formula; symmetry; case; functional; remark; E_form [eV]
HLaO; R-3m; neutral point defect V(La), 24-atom cell, from the pure elements; MACE-MPA-0 (machine-learned potential); -; 9.27
Ca2Cu4Zn3Al; P-4m2; neutral Cu-on-Zn antisite (4-fold site), 30-atom cell, from the pure elements; DFT-PBEsol; -; 0.35
Ni3In7; Im-3m; neutral In vacancy (7-fold site), 40-atom cell, Ni-rich; r2SCAN+rVV10; -; 1.03
Cu3S4Ti; I-42m; neutral point defect V(Ti), 32-atom cell, from the pure elements; optPBE-vdW; doubtful: it includes the strain energy of another functional's geometry; 5.38